DFT results

Mg3Al (Pm-3m) | PBE | Debye characteristic temperature from elastic data: 413.6 K
FeNi3GaAl3 (P4mm) | PET-OMat-S (machine-learned potential) | lowest Γ-point phonon frequency excluding acoustic modes (imaginary reported as negative): 107.9 cm^-1
Sb4S3Se3, sheet | HSE06 (remark: doubtful) | E_vac − E_CBM: 4.4 eV
HfNb5CN5 (P3m1) | MACE-MPA-0 (machine-learned potential) | lowest Γ-point phonon frequency excluding acoustic modes (imaginary reported as negative): -39.70 cm^-1